Calculated properties

DFT-r2SCAN gives Nb$_4$Si$_5$V$_2$ (Ibam) a modulus of rigidity (G) of 130 GPa and a Young modulus of 323 GPa.